According to DFT (r2SCAN), Si3Ge in the P-4m2 structure with 3.12% substitution of Ge by Sb (3.8×10²⁰ cm⁻³) (ordered alloy, neutral dopants in a periodic supercell, undoped r2SCAN lattice parameters, without SOC) (remark: the same calculation in HSE06 missed its lab check; the sampled k-points may miss some valleys) has an electron optical mass in the jellium-doped pure host at equal carrier density of 0.432 m_0 and a Drude plasma frequency of the pristine host with the same electron concentration and a uniform compensating background of 1.10 eV.
At the TASK on r2SCAN+rVV10 geometries level, 2H-WS2 (P63/mmc) with P on 1% of the S sites (3.7×10²⁰ cm⁻³) (bulk layered crystal, periodic array of neutral dopants, at the undoped r2SCAN+rVV10 lattice, no spin-orbit coupling) (remark: the same calculation in HSE06 missed its lab check) shows a Drude effective mass for an equal density of holes in the rigid bands of the undoped host of 0.686 m_0 and a bare plasma energy for the same number of holes in the rigid bands of the undoped host of 0.860 eV.
At the TASK on r2SCAN geometries level, 4H-SiC (space group P6₃mc) in which Al replaces 2.78% of the Si atoms (1.3×10²¹ cm⁻³) (neutral dopants periodically arranged on hexagonal sites (4 C neighbors, symmetry 3m), undoped lattice constants from r2SCAN, SOC omitted) (remark: the same calculation in HSE06 missed its lab check; another form is close in energy, and other methods may prefer it) shows a Drude effective mass for an equal density of holes in the rigid bands of the undoped host of 1.01 m_0 and a bare plasma energy for the same number of holes in the rigid bands of the undoped host of 1.35 eV.
At the HSE06 on r2SCAN geometries level, 4H-SiC (P63mc) with Bi on 2.08% of the C sites (1.0×10²¹ cm⁻³) (periodic array of neutral dopants, site beside 4 Si (hexagonal), at the undoped r2SCAN lattice, site symmetry 3m, no spin-orbit coupling) (remark: this method missed its lab check; another form is close in energy, and other methods may prefer it) shows an optical effective mass for the same electron doping modeled by a rigid Fermi-level shift in the undoped host of 0.421 m_0 and an unscreened Drude plasma frequency of the pure host with equivalent rigid-band electron doping of 1.82 eV.
At the TASK on r2SCAN geometries level, Si3Ge:As (P-4m2, 12.5% of Ge sites, [As] = 1.5×10²¹ cm⁻³) (ordered alloy, neutral dopants in a periodic supercell, undoped r2SCAN lattice parameters, without SOC) (remark: the same calculation in HSE06 missed its lab check) shows an optical effective mass for the same electron doping modeled by a rigid Fermi-level shift in the undoped host of 0.453 m_0 and an unscreened Drude plasma frequency of the pure host with equivalent rigid-band electron doping of 2.14 eV.
According to LAK on r2SCAN+rVV10 geometries, 2H-MoTe2 (P63/mmc) with As on 2.08% of the Te sites (5.4×10²⁰ cm⁻³) (bulk layered crystal, periodic array of neutral dopants, at the undoped r2SCAN+rVV10 lattice, no spin-orbit coupling) (remark: the same calculation in HSE06 missed its lab check; the sampled k-points may miss some valleys) has an optical effective mass of the undoped host with the same number of holes in a jellium background of 1.18 m_0 and an unscreened plasma energy of the pristine host with as many holes and a uniform compensating background charge of 0.794 eV.
According to LAK on r2SCAN+rVV10 geometries, 2H-WSe2 (P63/mmc) with P on 6.25% of the Se sites (2.0×10²¹ cm⁻³) (bulk layered crystal, periodic array of neutral dopants, at the undoped r2SCAN+rVV10 lattice, no spin-orbit coupling) (remark: the same calculation in HSE06 missed its lab check) has a Drude effective mass for an equal density of holes in the rigid bands of the undoped host of 0.881 m_0 and a bare plasma energy for the same number of holes in the rigid bands of the undoped host of 1.78 eV.
According to TASK on r2SCAN+rVV10 geometries, substitutionally doped 2H-MoS2 (P63/mmc, Re on Mo, site fraction 12.5%, N_Re = 2.3×10²¹ cm⁻³) (bulk layered host at its undoped r2SCAN+rVV10 lattice constants, regularly spaced neutral dopants, without spin-orbit effects) (remark: the same calculation in HSE06 missed its lab check) has an optical effective mass for the same electron doping modeled by a rigid Fermi-level shift in the undoped host of 0.873 m_0 and an unscreened Drude plasma frequency of the pure host with equivalent rigid-band electron doping of 1.91 eV.
At the TASK on r2SCAN geometries level, 3C-SiC (space group F-43m) doped with 3.0×10²¹ cm⁻³ Ga occupying 6.25% of the Si sites (periodically repeated neutral dopants, lattice constants fixed at the undoped r2SCAN values, no SOC) (remark: the same calculation in HSE06 missed its lab check) shows a Drude effective mass for an equal density of holes in the rigid bands of the undoped host of 0.698 m_0 and a bare plasma energy for the same number of holes in the rigid bands of the undoped host of 2.44 eV.
At the LAK on r2SCAN+rVV10 geometries level, 2H-MoSe2 (P63/mmc) with a substitutional As_Se density of 5.0×10²⁰ cm⁻³ (1.56% of the Se sublattice) (bulk layered host at its undoped r2SCAN+rVV10 lattice constants, regularly spaced neutral dopants, without spin-orbit effects) (remark: the same calculation in HSE06 missed its lab check) shows a Drude effective mass for an equal density of holes in the rigid bands of the undoped host of 0.987 m_0 and a bare plasma energy for the same number of holes in the rigid bands of the undoped host of 0.840 eV.
According to TASK on r2SCAN geometries, 4H-SiC:P (P63mc, 0.781% of Si sites, [P] = 3.8×10²⁰ cm⁻³) (ordered neutral k-site dopants, 4 C neighbors, undoped-host lattice (r2SCAN), site sym. 3m, w/o SOC) (remark: the same calculation in HSE06 missed its lab check; another form is close in energy, and other methods may prefer it) has an optical effective mass for the same electron doping modeled by a rigid Fermi-level shift in the undoped host of 0.391 m_0 and an unscreened Drude plasma frequency of the pure host with equivalent rigid-band electron doping of 1.15 eV.
At the LAK on r2SCAN geometries level, Si (Fd-3m) doped with 1.85 at.% substitutional Al (9.2×10²⁰ cm⁻³) (periodically repeated neutral dopants, lattice constants fixed at the undoped r2SCAN values, no SOC) (remark: the same calculation in HSE06 missed its lab check) shows a Drude effective mass for an equal density of holes in the rigid bands of the undoped host of 0.387 m_0 and a bare plasma energy for the same number of holes in the rigid bands of the undoped host of 1.81 eV.
According to LAK on r2SCAN+rVV10 geometries, 2H-MoTe2 (P63/mmc) with a substitutional Nb_Mo density of 4.1×10²⁰ cm⁻³ (3.12% of the Mo sublattice) (bulk layered host at its undoped r2SCAN+rVV10 lattice constants, regularly spaced neutral dopants, without spin-orbit effects) (remark: the same calculation in HSE06 missed its lab check) has a Drude effective mass for an equal density of holes in the rigid bands of the undoped host of 1.14 m_0 and a bare plasma energy for the same number of holes in the rigid bands of the undoped host of 0.700 eV.
According to HSE06 on r2SCAN geometries, heavily doped SiGe (F-43m) with 3.12% substitution of Si by Al ([Al] = 7.3×10²⁰ cm⁻³) (ordered alloy, neutral dopants in a periodic supercell, undoped r2SCAN lattice parameters, without SOC) (remark: this method missed its lab check) has a Drude effective mass for an equal density of holes in the rigid bands of the undoped host of 0.323 m_0 and a bare plasma energy for the same number of holes in the rigid bands of the undoped host of 1.77 eV.
At the r2SCAN on r2SCAN+rVV10 geometries level, substitutionally doped 2H-MoSe2 (P63/mmc, Ta on Mo, site fraction 12.5%, N_Ta = 2.0×10²¹ cm⁻³) (bulk layered host at its undoped r2SCAN+rVV10 lattice constants, regularly spaced neutral dopants, without spin-orbit effects) (remark: the same calculation in HSE06 missed its lab check) shows a Drude effective mass for an equal density of holes in the rigid bands of the undoped host of 1.05 m_0 and a bare plasma energy for the same number of holes in the rigid bands of the undoped host of 1.63 eV.
According to TASK on r2SCAN+rVV10 geometries, substitutionally doped 2H-MoS2 (P63/mmc, As on S, site fraction 6.25%, N_As = 2.3×10²¹ cm⁻³) (bulk layered host at its undoped r2SCAN+rVV10 lattice constants, regularly spaced neutral dopants, without spin-orbit effects) (remark: the same calculation in HSE06 missed its lab check) has a Drude effective mass for an equal density of holes in the rigid bands of the undoped host of 0.937 m_0 and a bare plasma energy for the same number of holes in the rigid bands of the undoped host of 1.84 eV.
According to DFT (r2SCAN), 3C-SiC (space group F-43m) doped with 1.5×10²¹ cm⁻³ Ga occupying 3.12% of the Si sites (periodically repeated neutral dopants, lattice constants fixed at the undoped r2SCAN values, no SOC) (remark: the same calculation in HSE06 missed its lab check) has a Drude effective mass for an equal density of holes in the rigid bands of the undoped host of 0.711 m_0 and a bare plasma energy for the same number of holes in the rigid bands of the undoped host of 1.71 eV.
According to TASK on r2SCAN+rVV10 geometries, hexagonal 2H-MoSe2 (P63/mmc) with Mo sites 3.12% occupied by V (5.0×10²⁰ dopants/cm³) (bulk layered host at its undoped r2SCAN+rVV10 lattice constants, regularly spaced neutral dopants, without spin-orbit effects) (remark: the same calculation in HSE06 missed its lab check) has a Drude effective mass for an equal density of holes in the rigid bands of the undoped host of 0.947 m_0 and a bare plasma energy for the same number of holes in the rigid bands of the undoped host of 0.857 eV.
At the HSE06 on r2SCAN geometries level, SiGe (F-43m) with Bi on 1.56% of the Si sites (3.7×10²⁰ cm⁻³) (ordered alloy, periodic array of neutral dopants, at the undoped r2SCAN lattice, no spin-orbit coupling) (remark: this method missed its lab check) shows an optical effective mass for the same electron doping modeled by a rigid Fermi-level shift in the undoped host of 0.326 m_0 and an unscreened Drude plasma frequency of the pure host with equivalent rigid-band electron doping of 1.25 eV.
According to TASK on r2SCAN geometries, 4H-SiC (space group P6₃mc) in which B replaces 2.08% of the C atoms (1.0×10²¹ cm⁻³) (ordered neutral k-site dopants, 4 Si neighbors, undoped-host lattice (r2SCAN), site sym. 3m, w/o SOC) (remark: the same calculation in HSE06 missed its lab check; another form is close in energy, and other methods may prefer it) has a Drude effective mass for an equal density of holes in the rigid bands of the undoped host of 1.02 m_0 and a bare plasma energy for the same number of holes in the rigid bands of the undoped host of 1.17 eV.
At the LAK on r2SCAN+rVV10 geometries level, 2H-MoS2 (P63/mmc) with a substitutional Nb_Mo density of 7.7×10²⁰ cm⁻³ (4.17% of the Mo sublattice) (bulk layered host at its undoped r2SCAN+rVV10 lattice constants, regularly spaced neutral dopants, without spin-orbit effects) (remark: the same calculation in HSE06 missed its lab check) shows a Drude effective mass for an equal density of holes in the rigid bands of the undoped host of 0.853 m_0 and a bare plasma energy for the same number of holes in the rigid bands of the undoped host of 1.11 eV.
At the LAK on r2SCAN geometries level, 3C-SiC (space group F-43m) doped with 3.0×10²¹ cm⁻³ Sb occupying 6.25% of the C sites (periodically repeated neutral dopants, lattice constants fixed at the undoped r2SCAN values, no SOC) (remark: the same calculation in HSE06 missed its lab check) shows an optical effective mass for the same electron doping modeled by a rigid Fermi-level shift in the undoped host of 0.419 m_0 and an unscreened Drude plasma frequency of the pure host with equivalent rigid-band electron doping of 3.15 eV.
According to TASK on r2SCAN+rVV10 geometries, 2H-WS2 (P63/mmc) with a substitutional Nb_W density of 3.7×10²⁰ cm⁻³ (2% of the W sublattice) (bulk layered host at its undoped r2SCAN+rVV10 lattice constants, regularly spaced neutral dopants, without spin-orbit effects) (remark: the same calculation in HSE06 missed its lab check) has a Drude effective mass for an equal density of holes in the rigid bands of the undoped host of 0.686 m_0 and a bare plasma energy for the same number of holes in the rigid bands of the undoped host of 0.860 eV.
At the TASK on r2SCAN geometries level, Si3Ge in the P-4m2 structure with 6.25% substitution of Ge by As (7.5×10²⁰ cm⁻³) (ordered alloy, neutral dopants in a periodic supercell, undoped r2SCAN lattice parameters, without SOC) (remark: the same calculation in HSE06 missed its lab check; the sampled k-points may miss some valleys) shows an electron optical mass in the jellium-doped pure host at equal carrier density of 0.432 m_0 and a Drude plasma frequency of the pristine host with the same electron concentration and a uniform compensating background of 1.55 eV.